Calculated properties

We ran PBEsol on V$_{2}$MnCoO$_{7}$ in C2 (uniaxially strained by +3% along [010]) and found that its density of states within about 0.4 eV of the Fermi level is 0.503 states/eV per atom, its spin polarisation near the Fermi level is -49.17 %, its largest spin moment on one atom is 3.690 μB, its energy relative to the unstrained cell is 2.019 meV/atom and its uniaxial stress, positive in tension is 2.009 GPa.
When NbW3S8 in Pmm2 (at 8 GPa) is calculated with PBEsol, the density of states within about 0.4 eV of the Fermi level is 0.221 states/eV per atom.
When Nb5Si3 in P63/mcm is calculated with PBE (remark: doubtful: the average over energy may be far from the value at the Fermi level itself, and can even change the other way), the density of states within about 0.4 eV of the Fermi level is 0.687 states/eV per atom.
We ran PBEsol on GaAgS$_{2}$ in Pmn2$_{1}$ and found that its density of states within about 0.4 eV of the Fermi level is 0.060 states/eV per atom and its energy relative to the I-42d order is 93.80 meV/atom.
When TaW2Mo3C6 in P3m1 (+1.5% biaxial strain in the (0001) plane) is calculated with r²SCAN, the density of states within about 0.4 eV of the Fermi level is 0.279 states/eV per atom, the energy relative to the unstrained cell is 11.71 meV/atom and the mean in-plane stress, positive in tension is 11.40 GPa.
When MoW$_{2}$NbS$_{8}$ in P3m1 is calculated with rVV10 (remark: doubtful), the density of states within about 0.4 eV of the Fermi level is 0.188 states/eV per atom.
When SnSi$_{5}$ in P$\bar{6}$m2 (lattice parameters set to GeSi$_{5}$ values) is calculated with PBEsol, the density of states within about 0.4 eV of the Fermi level is 0.127 states/eV per atom.
When V$_{2}$Ti$_{2}$CN in C2/m (biaxial ε$_{∥}$ = +1%, (001) plane) is calculated with LDA, the density of states within about 0.4 eV of the Fermi level is 0.664 states/eV per atom.
We ran rev-vdW-DF2 on Fe$_{3}$OsB$_{8}$ in Amm2 (lattice parameters set to OsRu$_{3}$B$_{8}$ values) and found that its density of states within about 0.4 eV of the Fermi level is 0.377 states/eV per atom.
When ReMo$_{3}$S$_{6}$Se$_{2}$ in Cm ((100) plane strained biaxially by -2.25%, remaining dimensions unchanged) is calculated with PBE+D3(BJ), the density of states within about 0.4 eV of the Fermi level is 0.219 states/eV per atom, the energy relative to the unstrained cell is 13.83 meV/atom and the mean in-plane stress, positive in tension is -5.693 GPa.
When MoWSe$_{2}$Te$_{2}$ in Pm (uniaxially strained by -1% along [100]) is calculated with LDA, the density of states within about 0.4 eV of the Fermi level is 0.299 states/eV per atom.
When Al$_{2}$TaTi$_{5}$C$_{4}$ in P3m1 ((0001) plane strained biaxially by +2.4%, remaining dimensions unchanged) is calculated with r²SCAN, the density of states within about 0.4 eV of the Fermi level is 0.309 states/eV per atom, the energy relative to the unstrained cell is 19.76 meV/atom and the mean in-plane stress, positive in tension is 10.03 GPa.
We ran LDA on VZrSe$_{4}$ in Pc ((001) plane strained biaxially by +1.6%, remaining dimensions unchanged) and found that its density of states within about 0.4 eV of the Fermi level is 0.388 states/eV per atom, its spin polarisation near the Fermi level is 72.21 %, its largest spin moment on one atom is 1.507 μB, its energy relative to the unstrained cell is 5.812 meV/atom and its mean in-plane stress, positive in tension is 2.703 GPa.
We ran r²SCAN on AlW$_{2}$Hf$_{2}$C$_{3}$ in P$\bar{3}$m1 (biaxial ε$_{∥}$ = -1.5%, (0001) plane) and found that its density of states within about 0.4 eV of the Fermi level is 0.320 states/eV per atom, its energy relative to the unstrained cell is 8.652 meV/atom and its mean in-plane stress, positive in tension is -7.235 GPa.
When zeta-Zn$_{13}$Mn is calculated with LDA (VWN), the density of states within about 0.4 eV of the Fermi level is 0.315 states/eV per atom, the spin polarisation near the Fermi level is -9.44 % and the largest spin moment on one atom is 1.149 μB.
When NbHf$_{3}$O$_{8}$ in I$\bar{4}$2m is calculated with WC (remark: doubtful), the density of states within about 0.4 eV of the Fermi level is 0.339 states/eV per atom.